Simulation summary

Task: estimate the HSE06@PBE result for a sheet of AuBr (space group P42/ncm) (2 layers).
Answer: IP 5.74 eV

Q: What does PBE+rVV10L give for a 2D sheet of Ga2In2SSe3 (space group Cm) (2 layers) (remark: doubtful)?
A: The IP is 5.95 eV.

Task: estimate the r2SCAN result for a (010)-oriented Zn2MgO3 surface (space group Imm2) (9.8 Å film).
Answer: IP 6.27 eV

Q: What does PBE+D3(BJ) give for a 2D sheet of GaInSe2 (space group R3m) (2 layers) (remark: doubtful)?
A: The IP is 5.74 eV.

Q: What does PBE give for a (001)-oriented anatase-type ZrO2 surface (16.2 Å film)?
A: The IP is 5.94 eV.

Q: What does r2SCAN+rVV10 give for a (11-20)-oriented Al2GaSb3 surface (space group P3m1) (8.7 Å film)?
A: The IP is 4.99 eV.

Q: What does LDA give for a 2D sheet of GaIn2Se3 (space group Cm) (1 layer) (remark: doubtful)?
A: The IP is 5.94 eV.

Task: estimate the HSE06@PBE result for the (001) surface of α-cristobalite GeO2 (space group P41212) (7.3 Å film).
Answer: IP 9.49 eV

Task: estimate the PBEsol+D3(BJ) result for the (0001) surface of CaMg2Bi2 (space group P-3m1) (7.6 Å film).
Answer: IP 3.93 eV

Q: What does PBE give for a (11-20)-oriented Al3PAsSb surface (space group P3m1) (8.2 Å film)?
A: The IP is 5.15 eV.

Task: estimate the PBE result for a (010)-oriented β-Ga2Se3 surface (17.5 Å film).
Answer: IP 5.26 eV

Q: What does LDA give for a 2D sheet of PtS2 (space group P-3m1) (2 layers)?
A: The IP is 5.45 eV.

Task: estimate the PBEsol result for a (11-20)-oriented ZnK4P2 surface (space group R-3m) (8.4 Å film).
Answer: IP 2.83 eV

Q: What does r2SCAN give for a (001)-oriented rock-salt AgCl surface (space group Fm-3m) (13.6 Å film)?
A: The IP is 5.47 eV.
Measurements on AgCl (Fm-3m) find an ionisation energy of 6 eV (photoemission threshold).

Q: What does PBEsol give for the (100) surface of Pb2Be2MgS5 (space group C2/m) (12.9 Å film)?
A: The IP is 5.42 eV.

Task: estimate the PBEsol result for the (10-10) surface of wurtzite GaP (space group P63mc) (6.6 Å film).
Answer: IP 5.30 eV
When GaP (F-43m) is measured, the ionisation energy is 5.86 eV.

Task: estimate the rev-vdW-DF2 result for a 2D sheet of GeBi2Se2Te2 (space group R3m) (1 layer) (remark: doubtful).
Answer: IP 5.37 eV

Q: What does r2SCAN+D3(BJ) give for a (010)-oriented AlSc3N4 surface (space group C2/m) (4.6 Å film)?
A: The IP is 3.64 eV.

Task: estimate the SCAN result for a (110)-oriented chalcopyrite CdGeAs2 surface (space group I-42d) (8.6 Å film).
Answer: IP 5.18 eV

Task: estimate the PBE+D3(BJ) result for a 2D sheet of InSb3Te6 (space group Cm) (1 layer) (remark: doubtful).
Answer: IP 4.88 eV

Task: estimate the r2SCAN result for a (100)-oriented GaAlN2 surface (space group P-4m2) (4.7 Å film).
Answer: IP 5.48 eV

Task: estimate the PBEsol result for a (0001)-oriented hexagonal BiNa3 surface (space group P63/mmc) (4.8 Å film).
Answer: IP 2.78 eV

Task: estimate the HSE06@PBE result for an As_Se center in a sheet of GaSe (5.56% As).
Answer: IP 5.88 eV

Q: What does HSE06@PBE give for a (110)-oriented film of LiCl (about 7 Å thick)?
A: The IP is 7.78 eV.

Task: estimate the HSE06 result for a 2D sheet of MoWSe3S (remark: doubtful).
Answer: IP 5.59 eV

Q: What does PBEsol give for the (100) surface of NaLiGa2Te4 (space group I-4) (13.5 Å film)?
A: The IP is 5.34 eV.

Task: estimate the HSE06 result for a (11-20)-oriented HgCdS2 surface (space group R3m) (8.4 Å film).
Answer: IP 6.41 eV

Task: estimate the LDA result for a 2D sheet of MoWS2Se2 (space group Cm) (5 layers).
Answer: IP 5.26 eV

Task: estimate the PBEsol result for a (10-10)-oriented wurtzite CdTe surface (space group P63mc) (4.0 Å film).
Answer: IP 5.34 eV
Measurements on CdTe (F-43m) find an ionisation energy of 5.8 eV.

Task: estimate the PBEsol result for a (110)-oriented cristobalite-like GeSe2 surface (space group I-42d) (10.2 Å film).
Answer: IP 6.06 eV

Q: What does HSE06 give for a 2D sheet of CrSiTe3 (space group R-3) (1 layer)?
A: The IP is 5.22 eV.

Q: What does LDA give for a (010)-oriented SnSiO4 surface (space group Cmmm) (12.9 Å film)?
A: The IP is 7.59 eV.